DFT results

Within Boltzmann equation in the hybrid HSE06, with Zn's mass set to 24.3, ZnTiNb2O8 (C2/c) (temperature: 300, grain: 20, mass of: Zn, mass: 24.3) is found to have an orientationally averaged lattice thermal conductivity κ_lat with boundary scattering in 20 nm grains and a modified mass for one element (HSE06-BTE, T = 300 K) of 2.40 W/mK.
Mg2InAsN4 (Pmn21) (temperature: 300, grain: 20, mass of: As, mass: 121.8) was studied in Boltzmann equation in the hybrid HSE06, with As's mass set to 121.8, where its orientationally averaged lattice thermal conductivity κ_lat with boundary scattering in 20 nm grains and a modified mass for one element (HSE06-BTE, T = 300 K) equals 5.80 W/mK.
Zn2SnGeP4 (I-4) (temperature: 300, grain: 20, mass of: Sn, mass: 72.6) was studied in Boltzmann equation in the hybrid HSE06, with Sn's mass set to 72.6, where its orientationally averaged lattice thermal conductivity κ_lat with boundary scattering in 20 nm grains and a modified mass for one element (HSE06-BTE, T = 300 K) equals 4.11 W/mK.
GaAl2P3 (Imm2) (temperature: 300, grain: 20, mass of: Ga, mass: 114.8) was studied in Boltzmann equation in the hybrid HSE06, with Ga's mass set to 114.8, where its orientationally averaged lattice thermal conductivity κ_lat with boundary scattering in 20 nm grains and a modified mass for one element (HSE06-BTE, T = 300 K) equals 5.16 W/mK.
Mg3ZnTe4 (I-42m) (temperature: 300, grain: 20, mass of: Zn, mass: 24.3) was studied in Boltzmann equation in the hybrid HSE06, with Zn's mass set to 24.3, where its orientationally averaged lattice thermal conductivity κ_lat with boundary scattering in 20 nm grains and a modified mass for one element (HSE06-BTE, T = 300 K) equals 2.48 W/mK.
chalcopyrite zinc silicon arsenide (temperature: 300, grain: 20, mass of: Zn, mass: 9.0) was studied in Boltzmann equation in the hybrid HSE06, with Zn's mass set to 9, where its orientationally averaged lattice thermal conductivity κ_lat with boundary scattering in 20 nm grains and a modified mass for one element (HSE06-BTE, T = 300 K) equals 6.35 W/mK.